First-principles data

(101) surface of α-cristobalite SiO2 with 4.9 Q³ silanols/nm², band of the O-H stretch of OH bonded to Hf (the highest in wavenumber of 3 such; one mode per cell) at the reacting site before the step Hf-O-H* + ZnEt2 → Hf-O-ZnEt* + C2H6 (earlier: HfCl4 binds at O-H and loses Cl as HCl, then H2O replaces the grafted group's Cl with OH, releasing HCl (three times)), 1.6 nm² cell by rev-vdW-DF2 (remark: not checked against measurements) => infrared intensity (per cell, field normal to the surface) 99 km/mol
β-Si3N4(0001) with 6.0 OH and 6.0 NH per nm², band of the symmetric C-H stretch of CH3 bonded to Si (3 modes per cell) at the reacting site after the step O-H* + SiMe3(NMe2) → O-SiMe3* + HNMe2, 1.5 nm² cell by GGA-PBEsol (remark: not checked against measurements; the product may have lower forms) => infrared intensity (per cell, field normal to the surface) 2.2 km/mol
clean Si(001)-(2×1) surface, band of the rock of BH2 bonded to C and Si (mixed with the antisymmetric Si-C stretch of C bonded to B and three Si; one mode per cell) at the reacting site after the step BH3(g) → BH2* + H* (at the two atoms of one dimer (bare Si and bare C)), 2.4 nm² cell by r²SCAN+rVV10 (remark: not checked against measurements; the product may have lower forms) => infrared intensity (per cell, field normal to the surface) 0.0 km/mol
bare monoclinic HfO2(-111), band of the Hf-O stretch of O bonded to three Hf and Mo (mixed with the Mo-O stretch of O bonded to three Hf and Mo; one mode per cell) at the reacting site after the step MoCl5 → MoCl4* + Cl*, 1.3 nm² cell by GGA-PBEsol (remark: not checked against measurements; the product may have lower forms; less sure, as it couples to atoms that were held) => infrared intensity (per cell, field normal to the surface) 42 km/mol